Calculated properties

r2SCAN+rVV10 run on Pbam PbZrO3(001) on P4mm BaTiO3(100) finished: interfacial work of separation = 2.49 J m⁻², minimum atom–atom distance between film and substrate = 1.97 angstrom, interface dipole Δ = -0.673 eV
r2SCAN with HSE06 band edges run on Pb/AlGaSb2(001) metal-semiconductor junction (remark: this method failed a lab check: a barrier's change between two contacts on one III–V crystal; this method failed a lab check: a barrier's change between two nitrides or other such compounds on Si or Ge) finished: Schottky barrier height for electrons = 0.654 eV, Schottky barrier height for holes = 0.194 eV
r2SCAN+rVV10 run on Li(110) (Im-3m)/NiAs(10-10) (P63/mmc) junction finished: interfacial work of separation = 2.39 J m⁻², minimum atom–atom distance between film and substrate = 2.44 angstrom, contact potential across the interface = -1.89 eV
r2SCAN+rVV10 run on monolayer antimonene on Pb(111) finished: rigid work of separation = 0.423 J m⁻², interface distance d = 3.21 angstrom, work function Φ of the contact = 3.90 eV, vacuum level with the sheet relative to that without it = 0.215 eV
r2SCAN+rVV10 with HSE06 band edges run on YSi2(10-11) (P6/mmm) contact on SnO2(100) (P42/mnm) (remark: this method failed a lab check: a barrier's change between two metals on one substrate) finished: Schottky barrier height for electrons = -0.422 eV, Schottky barrier height for holes = 3.28 eV
r2SCAN+rVV10 run on Ti5Si3(10-10) (P63/mcm)/Ru2B3(10-10) (P63/mmc) junction finished: interfacial work of separation = 5.20 J m⁻², minimum atom–atom distance between film and substrate = 2.13 angstrom, contact potential across the interface = -1.32 eV
r2SCAN+rVV10 run on W(100) (Pm-3n)/ScNi2(100) (Fd-3m) junction finished: interfacial work of separation = 5.62 J m⁻², minimum atom–atom distance between film and substrate = 2.46 angstrom, contact potential across the interface = -0.0703 eV
r2SCAN+rVV10 run on Ca3WO6(10-1) (P21/c)/ZnCr2O4(110) (Fd-3m) junction finished: interfacial work of separation = 2.73 J m⁻², minimum atom–atom distance between film and substrate = 1.88 angstrom, interface dipole Δ = -1.24 eV
r2SCAN+rVV10 run on InNbO4(010) (P2/c)/SiO2(10-10) (P3221) junction finished: minimum atom–atom distance between film and substrate = 1.69 angstrom
r2SCAN with hybrid band edges run on interface between a-Ta2Zr2O9 and 4H-SiC (remark: a learned potential made the glass) finished: hole tunneling barrier = 2.09 eV
r2SCAN+rVV10 with HSE06 band edges run on W(110) (Im-3m) contact on Bi2Al4O9(001) (Pbam), fit 2 (remark: this method failed a lab check: a barrier's change between two metals on one substrate) finished: Schottky barrier height for electrons = 1.29 eV, Schottky barrier height for holes = 2.57 eV
r2SCAN+rVV10 run on Fm-3m HfO2(110) on Pbcn MgNb2O6(010) finished: interfacial work of separation = 2.03 J m⁻², minimum atom–atom distance between film and substrate = 1.88 angstrom, interface dipole Δ = -0.949 eV
r2SCAN+rVV10 run on Pnma NaMgF3(010) on P63mc ZnO(11-20) finished: interfacial work of separation = 1.53 J m⁻², minimum atom–atom distance between film and substrate = 2.00 angstrom, interface dipole Δ = -0.905 eV
r2SCAN+rVV10 with HSE06 band edges run on Cmcm HfTe5(010) on P-1 Bi4O7(100), fit 2 (remark: this method failed a lab check: a barrier's change between two metals on one substrate) finished: Schottky barrier height for electrons = 1.22 eV, Schottky barrier height for holes = 0.874 eV
r2SCAN+rVV10 run on Fm-3m TiN(100) on R-3m Bi2Se3(0001) (remark: this method failed a lab check: work of separation) finished: interfacial work of separation = 0.663 J m⁻²
r2SCAN+rVV10 run on NaI(100) (Fm-3m)/CsAu(110) (Pm-3m) junction finished: interfacial work of separation = 0.252 J m⁻², minimum atom–atom distance between film and substrate = 3.10 angstrom, interface dipole Δ = 0.501 eV
r2SCAN+rVV10 with HSE06 band edges run on SmSF(001) (P4/nmm)/Ge(110) (Fd-3m) stack, fit 2 (remark: 4f levels left out) finished: valence-band offset (SmSF minus Ge) = -2.44 eV, conduction-band offset (SmSF minus Ge) = -1.07 eV
r²SCAN run on BaTaO3 [Pm-3m, cubic], (111) surface finished: vacuum work function = 2.44 eV
r2SCAN+rVV10 with HSE06 band edges run on La2Sn2O7(100) (Fd-3m)/Si3Ge(110) (P-4m2) [diamond structure (100)] stack finished: valence-band offset (La2Sn2O7 minus Si3Ge) = -3.27 eV, conduction-band offset (La2Sn2O7 minus Si3Ge) = 0.349 eV
r2SCAN+rVV10 run on CsH(100) (Fm-3m)/CuGaS2(110) (I-42d) junction finished: interfacial work of separation = 0.497 J m⁻², minimum atom–atom distance between film and substrate = 1.58 angstrom, interface dipole Δ = -1.49 eV
r²SCAN run on VRh2 [Pnma, orthorhombic] finished: compression modulus = 254 GPa
HSE06 + SOC run on In0.125Al0.25Ga0.625N/In0.25Al0.75N on GaN(10−10) (remark: this method failed a lab check: barrier for holes) finished: valence-band offset (In0.125Al0.25Ga0.625N minus In0.25Al0.75N) = 0.196 eV
r2SCAN+rVV10 with HSE06 band edges run on VH2(111) (Fm-3m) contact on Ca2Al2O5(110) (Ima2), fit 2 (remark: this method failed a lab check: a barrier's change between two metals on one substrate) finished: Schottky barrier height for electrons = 3.63 eV, Schottky barrier height for holes = 1.66 eV
r2SCAN+rVV10 with HSE06 band edges run on TiNb3O6(10-11) (R-3)/AlSb(110) (F-43m) stack finished: valence-band offset (TiNb3O6 minus AlSb) = -0.580 eV, conduction-band offset (TiNb3O6 minus AlSb) = -0.786 eV